Calculated properties

## AlGa4NSb4 (R3m)
PET-OMAD-S (machine-learned potential) results
lowest zone-center optical phonon frequency (negative if imaginary): -124.6 cm^-1

## Sc2W (I4/mmm)
GGA-PBEsol results
lowest zone-center optical phonon frequency (negative if imaginary): 167.1 cm^-1